DFT results

Compound  System  Method  Remark  Result
bare W(110) slab  reaction Hf(NMe2)4 → C8H23HfN4* + H* (by C-H scission; Hf(NMe2)4 = tetrakis(dimethylamido)hafnium) at a full inhibitor layer of FC6H4NH2 (bound by FC6H4NH2 → C6H5NF* + ½ H2; 2.7 per nm²), 1.48 nm² supercell, gas pressure 10 Pa  transition-state theory on r2SCAN+rVV10  not checked against measurements; other bonds change too; with estimated vibrations  log10 of the reaction probability at 250 °C 0.0
bare C54-TiSi$_2$(001) slab  reaction [C2H3O2]* + Hf(NMe2)4 → NMe2* + [C2H3O2]Hf(NMe2)3* (Hf(NMe2)4 = tetrakis(dimethylamido)hafnium) at a full inhibitor layer of acetic acid (bound by AcOH → C2H3O2* + H*; 3.2 per nm²), less one molecule per cell,, 1.57 nm² supercell, gas pressure 10 Pa  transition-state theory on optB88-vdW//r2SCAN+rVV10  not checked against measurements; an unconfirmed saddle; the slab has a lower form; with estimated vibrations  common logarithm of the forward reaction rate coefficient (per second, from the adsorbed state) at 250 °C -4.4
amorphous SiO2 with 4.1 OH per nm²  dicarbonyl(cyclopentadienyl)(ethyl)ruthenium adsorbed on a full inhibitor layer of bis(dimethylamino)dimethylsilane (bound by SiMe2(NMe2)2 + H* → SiC4H12N* + C2H7N; 2.1 per nm²), 1.45 nm² cell  optB88-vdW//r2SCAN+rVV10  not checked against measurements; one patch of a glass that a learned potential made; the slab has a lower form  adsorption energy of the intact molecule, negative when bound -1.02 eV
bare Cu(110) slab  MoCl5 adsorbed on a full inhibitor layer of butanethiol (bound by BuSH → C4H9S* + ½ H2; 5.6 per nm²), less one molecule per cell,, slab cell with a surface area of 1.08 nm²  r2SCAN+rVV10  not checked against measurements; it binds more strongly between the inhibitors; the adsorbed precursor is ionized, so this holds only at about one per cell  adsorption energy of the intact molecule, negative when bound -1.62 eV